DFT results

## WGeSi2O8 (space group P3m1)
DFT-r2SCAN results
electron effective mass: 1.68 electron masses